DFT results

According to r2SCAN+rVV10, AgBi3Se5 (C2/m) has a bulk modulus K of 45 GPa.
According to DFT-r2SCAN, TlVPS5 (#12) has a calculated Eg^dir of 0.47 eV and a calculated energy gap including spin-orbit interaction of 0.17 eV.